{"formula": "PbAg", "sg": "P4/mmm, #123", "xc": "PET-OMAD-S (machine-learned potential)", "remark": "doubtful: the cell and its end members may not have kept one structure", "ΔE_mix vs. Fm-3m Pb and Fm-3m Ag [meV per atom]": 118.2}